[DFT-HSE06] Co4Pt5Cd (P4/mmm): density of states within about 0.2 eV of the Fermi energy = 0.358 states/eV per atom, DOS spin polarization near E_F = -36.51 %, highest spin moment of any atom = 2.398 Bohr magnetons
[DFT-PBEsol] AlAg5Zn2 (I4/mmm) (remark: doubtful: the k-mesh, or the interpolation on it, may be too coarse): density of states within about 0.2 eV of the Fermi energy = 0.229 states/eV per atom
[r2SCAN+SOC] Ti5WRu4 (P4/mmm): density of states within about 0.2 eV of the Fermi energy = 0.422 states/eV per atom
[WC] Co2Al2Ge (P-3m1): density of states within about 0.2 eV of the Fermi energy = 0.629 states/eV per atom
[DFT-r2SCAN] Pd7Si (Fm-3m): density of states within about 0.2 eV of the Fermi energy = 1.188 states/eV per atom
[v2-sregTM] In2B2P3Sb (R3m): density of states within about 0.2 eV of the Fermi energy = 0.029 states/eV per atom
[DFT-HSE06] Pd4Ag3Al (I4/mmm), on the lattice of Pd4Zn3Al: density of states within about 0.2 eV of the Fermi energy = 0.249 states/eV per atom
[DFT (LDA)] Ag5PdAl (P1), at 12 GPa: density of states within about 0.2 eV of the Fermi energy = 0.290 states/eV per atom
[vdW-DF3-opt2] Zr3Ti3GaBi2 (P-62m), (0001) in-plane biaxial strain of +0.8%: density of states within about 0.2 eV of the Fermi energy = 0.384 states/eV per atom
[TM] Sn2GePb (I-42d): density of states within about 0.2 eV of the Fermi energy = 0.101 states/eV per atom
[LDA (VWN)] ScPd2Ga4 (R-3m): density of states within about 0.2 eV of the Fermi energy = 0.359 states/eV per atom
[DFT-PBEsol] NbMo3Co3 (P-6m2), -0.75% uniaxial strain along [11-20]: density of states within about 0.2 eV of the Fermi energy = 0.972 states/eV per atom, strain energy = 0.730 meV per atom, σ (uniaxial, tension positive) = -2.566 GPa
[LDA (VWN)] TiPtSe4 (P2/m), pressure: 1.5 GPa: density of states within about 0.2 eV of the Fermi energy = 0.360 states/eV per atom
[DFT-HSE06] Sc5IrIn4 (P4/mmm), (001) in-plane biaxial strain of +1%: density of states within about 0.2 eV of the Fermi energy = 0.386 states/eV per atom
[HISS+SOC] LuNi4Ga2Al (R-3m), (10-10) in-plane biaxial strain of -0.5%: density of states within about 0.2 eV of the Fermi energy = 0.341 states/eV per atom
[DFT-r2SCAN] ordered YP0.2As0.8 (Immm), (001) in-plane biaxial strain of +0.8%: density of states within about 0.2 eV of the Fermi energy = 0.073 states/eV per atom, strain energy = 1.639 meV per atom, mean in-plane normal stress in the tension-positive convention = 1.378 GPa
[DFT-PBEsol] Hf2Al2C3 (C2/m): density of states within about 0.2 eV of the Fermi energy = 0.287 states/eV per atom
[vdW-DF2] HfNi2Si2 (I4/mmm), +0.75% uniaxial strain along [100]: density of states within about 0.2 eV of the Fermi energy = 0.530 states/eV per atom, strain energy = 0.313 meV per atom, σ (uniaxial, tension positive) = 1.053 GPa
[DFT (LDA)] Zr6RuSi2 (P-62m): density of states within about 0.2 eV of the Fermi energy = 1.022 states/eV per atom
[WC] Nb2NiPt (P2/m): density of states within about 0.2 eV of the Fermi energy = 0.977 states/eV per atom
[PBEsol+SOC] NpPt2 (Fd-3m): density of states within about 0.2 eV of the Fermi energy = 1.970 states/eV per atom, highest spin moment of any atom = 3.364 Bohr magnetons, maximum magnitude of the site-projected orbital moment = 3.053 Bohr magnetons
[DFT-r2SCAN] RuFe2ZnC (P4/mmm), uniaxial [001] strain of +1.2%: density of states within about 0.2 eV of the Fermi energy = 0.662 states/eV per atom, DOS spin polarization near E_F = -41.82 %, highest spin moment of any atom = 2.373 Bohr magnetons
[PBEsol+SOC] VRhCoNi (Pmmm): density of states within about 0.2 eV of the Fermi energy = 0.623 states/eV per atom, highest spin moment of any atom = 0.721 Bohr magnetons, maximum magnitude of the site-projected orbital moment = 0.035 Bohr magnetons
[DFT (LDA)] Si4C3Ge (Pm), shear strain of +3.6% between the [100] and [010] directions: density of states within about 0.2 eV of the Fermi energy = 0.126 states/eV per atom